{"compound": "MoOF2/Mo(111) adsorption system", "method": "detailed balance with unit sticking on r2SCAN+rVV10//rev-vdW-DF2", "remark": "the same calculation in rev-vdW-DF2 missed its lab check on binding energies", "log10 of the desorption rate constant in s⁻¹ at 200 °C": -48.6, "log10 of the desorption rate constant in s⁻¹ at 300 °C": -36.8, "log10 of the desorption rate constant in s⁻¹ at 400 °C": -28.6}
{"compound": "RuO2/Ru(0001) adsorption system", "method": "detailed balance with unit sticking on rev-vdW-DF2", "remark": "this method missed its lab check on binding energies", "log10 of the desorption rate constant in s⁻¹ at 200 °C": -34.9, "log10 of the desorption rate constant in s⁻¹ at 300 °C": -25.7, "log10 of the desorption rate constant in s⁻¹ at 400 °C": -19.3}